DFT results

Crystal & Symmetry & Functional & Result \\
\hline
ordered Ba$_{0.75}$Ca$_{0.25}$Pt$_{2}$ & R3m, No. 160 & r2SCAN & mean interband ε2 from 800 to 2500 nm 23 \\
WMo$_{2}$Se$_{2}$S$_{4}$ & P$\bar{6}$m2, No. 187 & r²SCAN with spin–orbit coupling & valence spin splitting 430 meV; conduction spin splitting 3 meV \\